Computed values

## h-boron nitride (P6₃/mmc), pair made of a B-on-N antisite and a B-on-N antisite, at the measured lattice, charge +1, spin 1/2, about Cs symmetry, nucleus: B with 1 N at 1.33 Å and 2 B at 1.56 to 1.57 Å, 1.56 Å from the atom with the most spin
HSE06 results
remark: in a test radical the isotropic part was over 25% off the all-electron value
boron-11 hyperfine tensor eigenvalue closest to zero: 3.71 MHz
intermediate-magnitude principal value of the ¹¹B hyperfine tensor: -13.1 MHz
largest-magnitude principal value of the ¹¹B hyperfine tensor: -16.3 MHz
core polarisation term of the ¹¹B isotropic HFCC: -8.45 MHz